Task: estimate the r2SCAN result for NiCaSi$_2$ (space group P6$_3$/mmc).
Answer: free-carrier plasma frequency 4.92 eV, root-mean-square Fermi velocity 7.33 ×10⁵ m/s, resistivity–mean free path product (ρλ) 15.1 ×10⁻¹⁶ Ω m², lowest plasma frequency ω$_p$ 4.81 eV, ω$_p$,max 5.13 eV and best-axis ρλ 13.1 ×10⁻¹⁶ Ω m²

Task: estimate the r2SCAN result for Al$_4$AuCu$_3$Sr$_2$ (space group P-4m2).
Answer: free-carrier plasma frequency 5.17 eV, root-mean-square Fermi velocity 6.77 ×10⁵ m/s, resistivity–mean free path product (ρλ) 12.9 ×10⁻¹⁶ Ω m², lowest plasma frequency ω$_p$ 3.91 eV, ω$_p$,max 5.70 eV and best-axis ρλ 10.3 ×10⁻¹⁶ Ω m²